Computed values

Calculations on Ag<sub>4</sub>AuSnBiSb (space group #24) with PET-MAD-S 1.6 (machine-learned potential) (remark: doubtful: the cell and its end members may not have kept one structure) yield an energy of mixing from Ag4AuSnSb2 and Ag4AuSnBi2 in the P-4m2 structure of 3.118 meV/atom.